Simulation summary

Calculations on the second transition state in the aqueous cleavage of the Si-C bond of SiF3-CH3 (a cluster model of a low-k organosilicate) by OH⁻ with N(CH3)4⁺ (3 further explicit waters, etchant at 1 mol/L, its parts already together, associative path; at this point: Si-O forms, Si-C breaks and H transfer) with ωB97M-V/SMD//B3LYP-D4 yield a Si-C Wiberg bond order (bond to the leaving group) of 0.37, an intrinsic atomic orbital charge on the central Si of 1.93 e, an intrinsic atomic orbital charge on the leaving C of -0.91 e and a Si-O Wiberg bond order (forming bond) of 0.41.

Calculations on the first transition state in the aqueous cleavage of the Si-C bond of SiF3-CH3 (a cluster model of a low-k organosilicate) by HF2⁻ (4 further explicit waters, etchant at 1 mol/L, associative path; at this point: Si-F forms) with ωB97M-V/SMD//B3LYP-D4 yield a Si-C Wiberg bond order (bond to the leaving group) of 0.83, an intrinsic atomic orbital charge on the central Si of 1.97 e, an intrinsic atomic orbital charge on the leaving C of -0.94 e and a Si-F Wiberg bond order (forming bond) of 0.18.

Calculations on the first transition state in the aqueous oxidation of the Si-C bond of Si(OSiH3)3-CH3 (a cluster model of a low-k organosilicate) by H2O2 with F⁻ (3 further explicit waters, etchant at 1 mol/L, its parts already together, multistep oxidation; at this point: Si-O forms and H transfer) with ωB97M-V/SMD//B3LYP-D4 yield a Si-C Wiberg bond order (bond to the leaving group) of 0.81, an intrinsic atomic orbital charge on the central Si of 1.76 e, an intrinsic atomic orbital charge on the leaving C of -0.90 e and a Si-O Wiberg bond order (forming bond) of 0.22.

With ωB97M-V/SMD//B3LYP-D4, we obtain for the first transition state in the aqueous cleavage of the Si-C bond of SiF-CH2 at a corner of the cage Si4(CH2)6, whose other corners bear H (a cluster model of SiC) by F⁻ (3 further explicit waters, etchant at 1 mol/L, associative path; at this point: Si-F forms) a Si-C Wiberg bond order (bond to the leaving group) of 0.80, an intrinsic atomic orbital charge on the central Si of 1.60 e, an intrinsic atomic orbital charge on the leaving C of -1.08 e and a Si-F Wiberg bond order (forming bond) of 0.25.

Calculations on the first transition state in the aqueous cleavage of the Si-C bond of SiF3-CH3 (a cluster model of a low-k organosilicate) by HF (3 further explicit waters, etchant at 1 mol/L, associative path; at this point: Si-F forms and 2 H transfers) with ωB97M-V/SMD//B3LYP-D4 yield a Si-C Wiberg bond order (bond to the leaving group) of 0.84, an intrinsic atomic orbital charge on the central Si of 1.98 e, an intrinsic atomic orbital charge on the leaving C of -0.94 e and a Si-F Wiberg bond order (forming bond) of 0.17.

With ωB97M-V/SMD//B3LYP-D4, we obtain for the first transition state in the aqueous cleavage of the Si-C bond of Si(OH)3-CH2Cl (a cluster model of a low-k film, as made or after a plasma) by F⁻ (3 further explicit waters, etchant at 1 mol/L, associative path; at this point: Si-F forms) a Si-C Wiberg bond order (bond to the leaving group) of 0.71, an intrinsic atomic orbital charge on the central Si of 1.81 e, an intrinsic atomic orbital charge on the leaving C of -0.69 e and a Si-F Wiberg bond order (forming bond) of 0.21.

Calculations on the third transition state in the aqueous cleavage of the Si-C bond of SiF-CH2 at a corner of the cage Si4(CH2)6, whose other corners bear H (a cluster model of SiC) by water (3 further explicit waters, in pure water, associative path; at this point: Si-C breaks and H transfer) with ωB97M-V/SMD//B3LYP-D4 yield a Si-C Wiberg bond order (bond to the leaving group) of 0.24, an intrinsic atomic orbital charge on the central Si of 1.70 e and an intrinsic atomic orbital charge on the leaving C of -1.18 e.

Calculations on Si(OH)3-CH(SiH3)2 (solvent: water) (starting species, no attack yet on the dash-marked bond) with ωB97M-V/SMD//B3LYP-D4 yield a Si-C Wiberg bond order (bond to the leaving group) of 0.76, an intrinsic atomic orbital charge on the central Si of 1.85 e, an intrinsic atomic orbital charge on the leaving C of -1.31 e, a HOMO energy of -10.795 eV and a LUMO energy (may be a diffuse state) of 0.720 eV.

Calculations on the intermediate in the aqueous cleavage of the Si-C bond of Si(CH3)3-CH3 (a cluster model of a low-k organosilicate) by water (3 further explicit waters, in pure water, dissociative path; at this point: with the bond broken and nothing in its place) with ωB97M-V/SMD//B3LYP-D4 yield a Si-C Wiberg bond order (bond to the leaving group) of 0.15, an intrinsic atomic orbital charge on the central Si of 1.56 e and an intrinsic atomic orbital charge on the leaving C of -0.63 e.

With ωB97M-V/SMD//B3LYP-D4, we obtain for the first transition state in the aqueous cleavage of the Si-C bond of Si(OH)3-CH3 (a cluster model of a low-k organosilicate) by water (helped by ethylenediamine) (3 further explicit waters, etchant at 1 mol/L, associative path; at this point: Si-O forms and H transfer) a Si-C Wiberg bond order (bond to the leaving group) of 0.77, an intrinsic atomic orbital charge on the central Si of 1.77 e, an intrinsic atomic orbital charge on the leaving C of -0.92 e and a Si-O Wiberg bond order (forming bond) of 0.33.

With ωB97M-V/SMD//B3LYP-D4, we obtain for the second transition state in the aqueous cleavage of the Si-C bond of Si(OSiH3)3-CH3 (a cluster model of a low-k organosilicate) by two HF (3 further explicit waters, etchant at 1 mol/L, its parts already together, associative path; at this point: Si-C breaks and 2 H transfers) a Si-C Wiberg bond order (bond to the leaving group) of 0.44, an intrinsic atomic orbital charge on the central Si of 1.86 e and an intrinsic atomic orbital charge on the leaving C of -0.86 e.

With ωB97M-V/SMD//B3LYP-D4, we obtain for the first transition state in the aqueous cleavage of the Si-C bond of SiF3-CH3 (a cluster model of a low-k organosilicate) by water (helped by ethylenediamine) (3 further explicit waters, etchant at 1 mol/L, associative path; at this point: Si-O forms and H transfer) a Si-C Wiberg bond order (bond to the leaving group) of 0.85, an intrinsic atomic orbital charge on the central Si of 2.00 e, an intrinsic atomic orbital charge on the leaving C of -0.95 e and a Si-O Wiberg bond order (forming bond) of 0.06.